DFT results

crystal & symmetry & theory & result \\
\hline
PbSrBr$_4$ & P4/mmm, #123 & MS1 & formation energy -1.62 eV/atom \\
Rh$_3$TaTi$_4$ & P4/mmm, #123 & r²SCAN & volume 15.4 Å³/atom \\